Simulation summary

Na2PuO2Cl4 [C2/m] was studied in r²SCAN, where its effective density of states for holes at T = 300 K equals 8.5e+19 cm^-3, its energy separation to the next valence band of the same spin equals 0.22 eV and its energy separation between the spin-up and spin-down valence-band maxima equals 0.37 eV.
YbCa2SbO6 [Pc] was studied in r²SCAN, where its effective density of states for holes at T = 300 K equals 2.7e+20 cm^-3, its energy separation to the next valence band of the same spin equals 0.00 eV and its energy separation between the spin-up and spin-down valence-band maxima equals 0.22 eV.
VNd3O4Se3 [Pm] was studied in r²SCAN, where its effective density of states for holes at T = 300 K equals 3e+20 cm^-3, its energy separation to the next valence band of the same spin equals 0.39 eV and its energy separation between the spin-up and spin-down valence-band maxima equals 0.83 eV.
V2PdNiO8 [P-3m1] was studied in r²SCAN+U, where its effective density of states for holes at T = 300 K equals 1.1e+20 cm^-3, its energy separation to the next valence band of the same spin equals 0.45 eV and its energy separation between the spin-up and spin-down valence-band maxima equals 0.16 eV.
SnMn2CsBr8 [P-3] was studied in r²SCAN+U+rVV10, where its effective density of states for holes at T = 300 K equals 6e+20 cm^-3, its energy separation to the next valence band of the same spin equals 0.71 eV and its energy separation between the spin-up and spin-down valence-band maxima equals 0.47 eV.
Within r²SCAN+U+rVV10, TiIn2KBr6 [P-1] is found to have an effective density of states for holes at T = 300 K of 4.7e+19 cm^-3, an energy separation to the next valence band of the same spin of 0.60 eV and an energy separation between the spin-up and spin-down valence-band maxima of 0.57 eV.
SrV3(BO3)4 [P1] was studied in r²SCAN+U, where its effective density of states for holes at T = 300 K equals 3.9e+20 cm^-3, its energy separation to the next valence band of the same spin equals 0.07 eV and its energy separation between the spin-up and spin-down valence-band maxima equals 1.70 eV.
Within r²SCAN, V2GdEuO8 [I-4m2] is found to have an effective density of states for holes at T = 300 K of 1.6e+21 cm^-3, an energy separation to the next valence band of the same spin of 0.00 eV and an energy separation between the spin-up and spin-down valence-band maxima of 0.00 eV.
Within r²SCAN, TaCr2Ba4S9 [P321] is found to have an effective density of states for holes at T = 300 K of 1.7e+20 cm^-3, an energy separation to the next valence band of the same spin of 0.00 eV and an energy separation between the spin-up and spin-down valence-band maxima of 1.36 eV.
Mo13O33 [P1] was studied in r²SCAN+U, where its effective density of states for holes at T = 300 K equals 1.3e+20 cm^-3, its energy separation to the next valence band of the same spin equals 0.11 eV and its energy separation between the spin-up and spin-down valence-band maxima equals 0.14 eV.
Within r²SCAN+U, CoNi4MgO8 [P-1] is found to have an effective density of states for holes at T = 300 K of 4.4e+19 cm^-3, an energy separation to the next valence band of the same spin of 0.17 eV and an energy separation between the spin-up and spin-down valence-band maxima of 0.12 eV.
NbBa3O6 [P1] was studied in r²SCAN, where its effective density of states for holes at T = 300 K equals 3.2e+20 cm^-3, its energy separation to the next valence band of the same spin equals 0.05 eV and its energy separation between the spin-up and spin-down valence-band maxima equals 0.08 eV.